First-principles data

Vac(O)^{0} in calcite-type GaBO3 was studied in r2SCAN meta-GGA, where its total magnetic moment change ΔM upon vacancy formation equals 0.00 μ_B. orthorhombic NdCoSi2 in Cmcm, #63 was studied in r2SCAN meta-GGA, where its bulk modulus K equals 126 GPa. The (021) face of orthorhombic Be4Ga4SbAs3Te4 in P222_1, #17 was studied in r²SCAN+rVV10, where its surface energy σ equals 0.71 J m-2. Within r²SCAN+rVV10, CdI2-type MnI2 is found to have a largest atom-resolved magnetic moment of 4.54 μ_B, a spontaneous magnetization of 0.00 T and a lowest energy among non-FM spin configurations, referenced to FM of -4 meV per magnetic atom. Experiment gives MnI2 (P-3m1) an ordered moment of 4.6 μB (trigonal, for Mn, 1.3 K). monoclinic CsRb5BaBi4Zr4O18 in P2/m, #10 was studied in r2SCAN meta-GGA, where its calculated density equals 5.92 g/cm^3, its decomposition energy ΔE_d (compound minus competing phases) equals 92 meV atom⁻¹ and its cohesive energy per atom equals 5.05 eV per atom. CuHgAlTe3 in C2221 was studied in r²SCAN+rVV10, where its net spin moment equals 0.00 μB/atom. Within r2SCAN meta-GGA, tetragonal Ca2Zr3Ge4 in P4_12_12, #92 is found to have a formation energy per atom of -0.80 eV per atom. Within r2SCAN meta-GGA, tetragonal Nb4MnAlSi2 in I4/mcm, #140 is found to have an average vacancy-set energy of 2.54 eV. Within r2SCAN meta-GGA, cubic Ba2AlTaO6 in Fm-3m, #225 is found to have a calculated density of 7.58 g/cm^3, a decomposition energy ΔE_d (compound minus competing phases) of 0 meV atom⁻¹ and a cohesive energy per atom of 6.57 eV per atom. Ba2Sc5Pt4Sb5S2 in I-4m2 was studied in r2SCAN meta-GGA, where its calculated density equals 7.37 g/cm^3, its decomposition energy ΔE_d (compound minus competing phases) equals 60 meV atom⁻¹, its cohesive energy per atom equals 5.12 eV per atom and its total density of states (TDOS) at E_F equals 0.10 per eV per atom. Within HSE06 hybrid DFT, orthorhombic Tl2HfO3 in Cmcm, #63 is found to have a calculated energy gap of 2.88 eV. Within r2SCAN meta-GGA, HoNi4Tl in F-43m is found to have a volume per atom of 14.3 Å3/atom. Within r2SCAN meta-GGA, the (0001) face of rhombohedral KPa2ScP4 in R-3m, #166 is found to have a surface energy σ of 0.58 J m-2. Si(P) in tetragonal CuPS3 in P4_2/mnm, #136 was studied in the study of a defect (r²SCAN+rVV10, against HSE06's band edges), where its defect formation energy E_f (E_F at midgap, most favorable chemical potentials) equals 0.12 eV. Within r2SCAN meta-GGA, orthorhombic K2NiS2 in Immm, #71 is found to have a calculated density of 2.95 g/cm^3, a decomposition energy ΔE_d (compound minus competing phases) of -2 meV atom⁻¹ and a cohesive energy per atom of 3.48 eV per atom. orthorhombic Ta10NbPd in Cmmm, #65 was studied in r2SCAN meta-GGA, where its bulk modulus K equals 205 GPa. Within r²SCAN+rVV10, cubic Y6Al2N in Fm-3m, #225 is found to have a shear modulus of elasticity of 46 GPa and an E-modulus of 112 GPa. The (101) face of orthorhombic Pt3InGe5 in Imm2, #44 was studied in r2SCAN meta-GGA, where its surface energy σ equals 0.69 J m-2. Ta8W8PtC8N7 in P-6m2 was studied in r2SCAN meta-GGA, where its calculated density equals 15.67 g/cm^3, its decomposition energy ΔE_d (compound minus competing phases) equals 46 meV atom⁻¹, its cohesive energy per atom equals 7.78 eV per atom and its total density of states (TDOS) at E_F equals 0.20 per eV per atom. Within r2SCAN meta-GGA, the (01-12) surface of α-AlF3 in R-3c is found to have a surface energy σ of 1.06 J m-2. The (0001) face of rhombohedral CaHf2ZrN4 in R-3m, #166 was studied in r2SCAN meta-GGA, where its work function Φ equals 3.29 eV. Within r²SCAN+rVV10, the (0001) surface of Al2Cr2O9 in P-3m1 is found to have an ionisation energy I at the semilocal level of 8.41 eV and a CBM depth below vacuum (semi-local functional) of 6.02 eV. Within r²SCAN+rVV10, orthorhombic RhPdAuIn2 in Cmmm, #65 is found to have a bulk modulus K of 158 GPa. Within r²SCAN+rVV10, the (010) face of orthorhombic BaIrSb2 in Cmcm, #63 is found to have a work function Φ of 4.51 eV. Within r²SCAN+rVV10, tetragonal KW4N5 in P4/mmm, #123 is found to have a shear modulus of elasticity of 121 GPa and an E-modulus of 284 GPa. Vac(N)^{0} in rhombohedral ScHfN2 in R-3m, #166 (N-rich limit) was studied in r2SCAN meta-GGA, where its E_f equals 4.43 eV. rhombohedral Zn5In4N6 in R-3m, #166 was studied in HSE06 hybrid DFT, where its calculated minimum direct energy gap equals 0.81 eV. The (01-12) face of rhombohedral Ti2Se3S in R-3m, #166 was studied in r2SCAN meta-GGA, where its surface energy σ equals 0.38 J m-2. The (0001) face of hexagonal BaLaCu4 in P6/mmm, #191 was studied in r2SCAN meta-GGA, where its work function Φ equals 2.04 eV. trigonal CdZnO2 in P3m1, #156 was studied in r2SCAN meta-GGA, where its bulk modulus K equals 120 GPa. Within r²SCAN+rVV10, monoclinic LiCd4Zn6InS12 in P2/m, #10 is found to have a calculated density of 4.31 g/cm^3, a decomposition energy ΔE_d (compound minus competing phases) of 48 meV atom⁻¹ and a cohesive energy per atom of 3.25 eV per atom. rhombohedral Mn3In2Cl8 in R-3m, #166 was studied in r²SCAN+rVV10, where its calculated density equals 3.22 g/cm^3, its decomposition energy ΔE_d (compound minus competing phases) equals 41 meV atom⁻¹ and its cohesive energy per atom equals 3.45 eV per atom.